Simulation summary

CaCd2ZnO4 (space group #1) / HSE06@PBE / theoretical band gap 2.1 eV
InGa3O6 (space group #8), +4.5% biaxial strain in the (001) plane / PBE+D3(BJ) (remark: doubtful) / hole mass (harmonic mean over directions) 1.430 m_e
Sr2TiSnO6 (space group #123), +1% uniaxial strain along [100] / DFT-PBEsol / theoretical smallest direct gap 2.999 eV
HfZrNb2O8 (space group #82) / DFT (LDA) / volume 10 Å³/atom
SrCoSeO2 (space group #123) / DFT-PBE / largest spin moment on one atom 2.021 μB
hafnium zirconate (HfZrO4) (space group #115), at 3 GPa / DFT (r2SCAN) / theoretical smallest direct gap 4.948 eV
SrSe (space group Fm-3m) / DFT (r2SCAN) / hole mass (harmonic mean over directions) 0.471 m_e
Cr2PI (space group Pmn21), +2% uniaxial strain along [001] / DFT-PBE / lattice constant a 3.745 Å / lattice constant b 6.657 Å / lattice constant c 6.442 Å / density 5.415 g/cm³ / mean distance to the nearest neighbour 2.563 Å / shortest distance from Cr to its first shell of neighbours 2.400 Å
Na2TaNbO6 (space group #123) / DFT-PBEsol / lowest optical phonon at the zone centre (negative if imaginary) -152.0 cm⁻¹ / mean electronic relative permittivity 5.719 / long-wavelength refractive index (mean over directions) 2.392 / birefringence (extraordinary less ordinary index) -0.006
Ca2ZrSnO6 (space group #25) / DFT-PBE / volume 14 Å³/atom
YGaAl2N4 (space group #6) / MACE-MPA-0 (machine-learned potential) (remark: without LO-TO splitting) / top optical phonon 702 cm-1
Ag9InSb2 (space group #187) / optB88-vdW / volume 20 Å³/atom
lead zirconium oxide (PbZrO3) (space group #38), +0.5% biaxial strain in the (010) plane / DFT (LDA) / energy relative to the unstrained cell 0.500 meV/atom / mean in-plane stress, positive in tension 1.129 GPa
Tm2Dy2Ni4Sn7 (space group #139) / DFT-PBE / energy of formation -0.5 eV/atom
Pb3GeSe4 (space group P4/mmm) / DFT (LDA) / elastic constant C44 20.39 GPa / Poisson's ratio (Hill average) 0.255 / longitudinal speed of sound in a polycrystal 3.643 km/s / transverse speed of sound in a polycrystal 2.091 km/s / elastic Debye temperature 234.4 K
zinc-blende hafnium mononitride, -1.2% biaxial strain in the (001) plane / PW91 / density of states within about 0.2 eV of the Fermi level 0.325 states/eV per atom / mean Fermi velocity 7.340 10⁵ m/s / energy relative to the unstrained cell 4.152 meV/atom / mean in-plane stress, positive in tension -3.701 GPa
WSi2 (space group Fm-3m) / DFT-PBE / energy of formation 0.5 eV/atom; vs experiment: WSi2 (I4/mmm): formation enthalpy -22.168 kcal/mol (298 K)
LiFe2BiO4 (space group #129) / PBE+U / lattice constant a 7.015 Å / lattice constant c 4.551 Å
KAlTe2 (space group I4/mcm), -2% biaxial strain in the (001) plane / DFT-PBEsol / energy relative to the unstrained cell 3.783 meV/atom / mean in-plane stress, positive in tension -0.999 GPa
rutile germanium oxide / DFT-PBE / theoretical smallest direct gap 1.242 eV; vs experiment: band gap 4.68 eV (rutile)
InAlAsP (space group #25) / DFT-PBEsol / shear modulus (Hill average) 34.90 GPa / Young's modulus (Hill average) 89.75 GPa
InGa2Sb2As (space group #156), at 6 GPa / DFT-PBEsol (remark: doubtful: the gap is so narrow that the bands may be inverted) / mean electron mass 0.03 m_e
TaZrC (space group #156), on the lattice of TaNbC / DFT-PBE / density of states within about 0.4 eV of the Fermi level 0.696 states/eV per atom
GaB3N2P2 (space group #25) / PBE+D3(BJ) (remark: doubtful) / mean electronic relative permittivity 10.98 / long-wavelength refractive index (mean over directions) 3.314